Crystal  Symmetry  Functional  Result
orthorhombic iron arsenide Fe₂As  Pbcm, No. 57  DFT (r2SCAN)  total magnetic moment per atom 0.00 μ_B/atom
Li7Ge2O6F3  Cmc21  r²SCANh  calculated band gap 6.88 eV